Task: estimate the hybrid DFT (HSE06) result for Sn2S3Se [No. 6] (remark: doubtful: it includes the strain energy of another functional's geometry).
Answer: energy relative to the P21/m ordering 1.462 meV per atom